Computed values

At the DFT-HSE06 level, ordered La2YP0.5Sb2.5 (No. 2) (remark: doubtful: it includes the strain energy of another functional's geometry) shows a ΔE_mix vs. C2/m La6PSb5 and C2/m Y6PSb5 of 13.55 meV/atom.
According to TM, LaY5PSb5 (Cm) (remark: doubtful: it includes the strain energy of another functional's geometry) has a ΔE_mix vs. C2/m La6PSb5 and C2/m Y6PSb5 of 4.921 meV/atom.